Simulation summary

| Formula | Space group | System | Functional | Remark | Conduction-band effective mass [mₑ] | experimental value |
|---|---|---|---|---|---|---|
| Hf<sub>2</sub>ZrS<sub>6</sub> | P-3m1, no. 164 | - | PBE+D3(BJ) | - | 0.60 | - |
| rhombohedral LuYAl2O6 | R32 | - | DFT-PBE | - | 0.50 | - |
| Mo<sub>2</sub>SSe<sub>3</sub> | P3m1, no. 156 | - | DFT (LDA) | doubtful | 0.60 | - |
| CdZn<sub>3</sub>S<sub>4</sub> | P3m1, no. 156 | uniaxial strain ∥ [1-100]: +2.4% | DFT-r2SCAN | - | 0.19 | - |
| Ga<sub>2</sub>B<sub>3</sub>P<sub>5</sub> | Imm2, no. 44 | uniaxial strain ∥ [001]: -2.4% | DFT-PBEsol | - | 0.29 | - |
| Mg<sub>3</sub>ZnSi<sub>2</sub>O<sub>8</sub> | R-3m, no. 166 | - | DFT-PBEsol | - | 0.35 | - |
| In<sub>3</sub>ScN<sub>4</sub> | P3m1, no. 156 | - | DFT-PBEsol | - | 0.11 | - |
| Sc<sub>2</sub>AlGa<sub>2</sub>N<sub>5</sub> | R3m, no. 160 | - | DFT-r2SCAN | - | 0.52 | - |
| GeSnS2Se2 | - | sheet, +2.4% uniaxial strain along a shortest lattice vector, other dimensions held | DFT (LDA) | - | 0.34 | - |
| AlTaO<sub>4</sub> | P-4m2, no. 115 | - | LDA (VWN) | doubtful | 0.79 | - |
| Hf<sub>2</sub>GeSiO<sub>8</sub> | I-4, no. 82 | - | DFT (LDA) | - | 1.21 | - |
| BaCaHf<sub>2</sub>O<sub>6</sub> | P4/mmm, no. 123 | - | DFT (LDA) | - | 0.45 | - |
| cubic AlP | - | biaxially strained by +1.6% in the (001) plane | DFT-PBE | - | 0.35 | - |
| BaPbSn<sub>2</sub>O<sub>6</sub> | Amm2, no. 38 | biaxially strained by +1% in the (001) plane | DFT-PBE | - | 0.21 | - |
| MgSn<sub>2</sub>O<sub>5</sub> | Cmcm, no. 63 | uniaxial strain ∥ [010]: +1% | DFT-PBEsol | - | 0.27 | - |
| cubic BaSnO<sub>3</sub> | Pm-3m, no. 221 | - | GLLB-SC | - | 0.21 | BaSnO3 (Pm-3m): electron mass = 0.4 m_e (film, 298 K, La-doped, epitaxial on (001) SrTiO3, from thermopower vs carrier density) |